Fr2MoAgCl6 [Fm-3m] by HSE06 => calculated band gap 2.55 eV
trigonal LaO₃Y [#164], periodic 2/2 multilayer by HSE06+BSE => refractive index at 589 nm with excitons 2.153
monoclinic Se₂Te [#12], under uniaxial strain of +2% in the [001] direction by rVV10 => lowest optical phonon at the zone centre (negative if imaginary) -72.06 cm⁻¹
rhombohedral ordered Ga₀.₅In₀.₅As [#166] by LDA+SOC => density of states within about 0.2 eV of the Fermi level 0.522 states/eV per atom, mean Fermi velocity 7.911 10⁵ m/s
Hf2SnSiO8 [Cmm2] by PET-OMat-S (machine-learned potential) (remark: without LO-TO splitting) => top optical phonon 787 cm⁻¹
rhombohedral AuInS₂ [#166] by r²SCAN+rVV10 => volume 23.5 Å³ per atom
MgTi2Rh [P4mm], at 6 GPa by HISS => calculated band gap 0.00 eV
orthorhombic HfTa₂W₅ [#25] by PBEsol => volume 16.9 Å³ per atom
trigonal Cd₃HgTe₆Zn₂ [#156] by HISS+SOC => calculated smallest direct gap 1.107 eV, hole mass (harmonic mean over directions) 0.186 m_e, shear modulus (Hill average) 18.71 GPa, Young's modulus (Hill average) 49.35 GPa, elastic constant C11 73.29 GPa, elastic constant C12 32.01 GPa
cubic AgAlIrZr [#216] by PBEsol => density 10.50 g/cm³, mean distance to the nearest neighbour 2.780 Å, lattice constant a 6.419 Å, mean distance from the Ag site to its 8 nearest neighbours 2.780 Å
hexagonal Cl₃P [#173] by PBEsol+D3(BJ) => energy of formation -0.78 eV per atom
cubic InN₂Ti₇ [#225] by r2SCAN => energy of formation -0.92 eV per atom